dimolybdenum carbide (Mo$_{2}$C) (Pbcn, No. 60), S bound to the Mo vacancy, S next to 4 Mo and 2 C, host C displaced off the lattice sites | DFT-r2SCAN | shortest sulfur-molybdenum distance 2.39 Å | shortest sulfur-carbon distance 2.79 Å | S offset from the closest perfect-lattice Mo position (a vacancy) 0.95 Å | distance from S to the nearest C vacancy 1.2 Å